[r2SCAN+rVV10] orthorhombic Cs2As3 in Fmmm, Pb-for-As substitution (site 2 of 2), 1-in-18 replacement (remark: doubtful): computed widest gap near the Fermi level = 0.233 eV
[RS-DDH] 2H-CuAlO2 in P6_3/mmc: computed widest gap near the Fermi level = 3.738 eV, computed gap between filled and empty levels = 3.738 eV
[r2SCAN] hexagonal MgPd2Ga in P6_3/mmc: lattice constant a = 4.256 Å, lattice constant c = 8.432 Å
[PET-OMAD-S+D3(BJ) (machine-learned potential)] rhombohedral Ag3SbSe3 in R-3, As-for-Sb substitution, 1-in-4 replacement (remark: doubtful: it relaxed to a cell whose proportions differ from the given one's by over 8%): substitution energy = 0.50 eV
[r2SCAN+SOC] orthorhombic Hf2ZrNbN4 in Pmm2: density of states within about 0.4 eV of the Fermi level = 0.317 states/eV per atom
[r2SCAN+rVV10] YAlSi in P31m, neutral Y vacancy, 54-atom cell, from the pure elements: formation energy = 3.03 eV
[r2SCAN] monoclinic Hf4Ta4Ga3Si in P2: density = 13.06 g/cm³, mean distance to the nearest neighbour = 2.676 Å, lattice constant a = 5.147 Å, lattice constant b = 6.432 Å, lattice constant c = 6.433 Å, β of the conventional cell = 90.15 °
[SCAN+rVV10] orthorhombic ZrAg4(001) surface in Immm, 21.8 Å thick layer: density of states within about 0.2 eV of the Fermi level = 0.424 states/eV per atom
[r2SCAN] tetragonal ScCo2NiC in P4/mmm: lattice constant a = 3.760 Å, lattice constant c = 3.881 Å
[PBEsol] tetragonal BaCaZn in P4/nmm, Ag-for-Zn substitution, 1-in-8 replacement: substitution energy = -0.11 eV
[SevenNet-0 (machine-learned potential)] tetragonal HfNbTi3C5 in I4mm: formation energy = -0.85 eV/atom
[r2SCAN+SOC] orthorhombic CaIrGa4 in Pmma: density of states within about 0.4 eV of the Fermi level = 0.246 states/eV per atom